Cu3 Ir5 (space group #187) by DFT (r2SCAN) → ΔH_f 0.06 eV per atom